Ba4Sc2TaNbO12 (I4/mmm)
functional: DFT (LDA)
remark: doubtful
effective mass of electrons: 0.42 m0

alpha-molybdenum(VI) oxide
functional: rev-vdW-DF2
effective mass of electrons: 0.94 m0

AlTaO4 (I41md)
functional: mBJ
remark: doubtful
effective mass of electrons: 1.81 m0

Na2Li4MnCl8 (I4/mmm)
functional: DFT-PBE
remark: doubtful
effective mass of electrons: 6.57 m0